| crystal | symmetry | method | remark | mixing enthalpy with respect to Pm-3m Sr3AlO and Pm-3m Sr3FeO [meV per atom] |
|---|---|---|---|---|
| Sr6AlFeO2 | Fm-3m | N12 | doubtful: the cell and its end members may not have kept one structure | 0.319 |